Formula; Space group; Case; Functional; Remark; Effective mass of electrons [m0]
InScAlN3; P3m1; -; PBEsol; -; 0.52
SrAl2HfO6; P4/mmm; -; PBE; -; 0.58
Cu2InGaO4; C2/m; +2% uniaxial strain along [001], other dimensions held; r2SCAN; -; 0.47
ordered GaTe0.25Se0.75; #156; +1% strain along the [0001] axis, no transverse cell relaxation; PBEsol; -; 0.08
Cd6S2Se3Te; #157; -; PBEsol; -; 0.07
ordered Ge0.5Si0.5O2; #46; pressure: 3 GPa; PBE; -; 0.53
ordered Sn0.25Ge0.75O2; #71; -; PBE+D3(BJ); -; 0.20
lead cadmium selenide PbCdSe2; #166; -; PBEsol; doubtful: the gap is so narrow that the bands may be inverted; 0.19
scandium sodium zirconium oxide ScNaZr2O6; #121; -; PBEsol; doubtful; 2.03
ordered GeS0.25Se0.5Te0.25; #6; uniaxially strained by +1.5% along [010]; rev-vdW-DF2; doubtful; 0.28
sodium hexafluoroantimonate(V); #225; uniaxially strained by +0.8% along [110]; r2SCAN; -; 0.95
ordered In0.5Ga0.5S; #186; under biaxial strain of -1.5% in the (0001) plane; r²SCAN+D3(BJ); doubtful; 0.49